Computed values

At the PET-OMat-S (machine-learned potential) level, GaAlNP [P3m1] shows a GH of 52.04 GPa, a Hill Young's modulus EH of 132.7 GPa, a C11 of 163.3 GPa, a C12 of 54.49 GPa, a C13 of 56.05 GPa and a C33 of 238.8 GPa. At the DFT (r2SCAN) level, a sheet of CoBr2 shows a maximum site-projected spin moment of 2.591 μ_B. According to vdW-DF-C09, a neutral vacant Si site (Va_Si) (site 1 of 2) in WSiC2 [P3m1] (vs. pure elements, 32 atoms/cell) (remark: doubtful: it includes the strain energy of another functional's geometry) has a formation enthalpy of 6.09 eV. At the DFT-PBE level, the (010) surface of Ta2VC3 [C2/c] (13.9 Å film) (remark: doubtful: it includes the strain energy of another functional's geometry) shows a specific surface energy of 3.15 J/m².